First-principles data

According to DFT-PBEsol, a neutral vacancy on the C sublattice (V_C) in tetragonal CaLa2CBi [P4/mmm] (30-atom host supercell, chemical potentials taken from the elemental phases) has a defect formation enthalpy ΔHf of 0.6 eV. According to PET-MAD-S 1.6 (machine-learned potential), a neutral N interstitial (N_i) in tetragonal TaPt9Ga2 [P4/mmm] (24-atom host supercell, chemical potentials taken from the elemental phases) has a defect formation enthalpy ΔHf of 3.0 eV.